First-principles data

Al3Ga4Sr2Zn (P-4m2, No. 115), neutral aluminum-on-gallium antisite (site 1 of 3), cell size N_atoms = 30 / r2SCAN / density of states within about 0.4 eV of the Fermi energy 0.233 states/eV per atom